First-principles data

Formula; Symmetry; Case; Method; Remark; Surface formation energy [J/m2]
orthorhombic SrMg2Rh; Cmcm, orthorhombic; (001) slab, t_film = 12.0 Å; SOGGA; -; 0.87
monoclinic CaVAs2O8; C2/m, monoclinic; (100) slab, t_film = 12.0 Å; MACE-MPA-0 (machine-learned potential); -; 0.90
rhombohedral Ga3Al2N3P2; R3m, rhombohedral; (11-20) slab, t_film = 5.1 Å; HSE; doubtful: it includes the strain energy of another functional's geometry; 0.87
Mn2ZnC; R-3m; (11-20) surface, 4.2 Å film; HSE; doubtful: it includes the strain energy of another functional's geometry; 1.87
cubic RhIn2; Fm-3m, cubic; (111) slab, t_film = 10.9 Å; optB88-vdW; doubtful: it includes the strain energy of another functional's geometry; 0.90
tetragonal Hf5TaFe4; P4/mmm, tetragonal; (110) slab, t_film = 6.6 Å; HSE; doubtful: it includes the strain energy of another functional's geometry; 1.93
tetragonal Hf2Zn; I4/mmm, tetragonal; (100) slab, t_film = 11.2 Å; r²SCAN+SOC; doubtful: it includes the strain energy of another functional's geometry; 2.15
trigonal CaSn2Te3; P-3m1, trigonal; (10-10) slab, t_film = 7.7 Å; WC; doubtful: it includes the strain energy of another functional's geometry; 0.52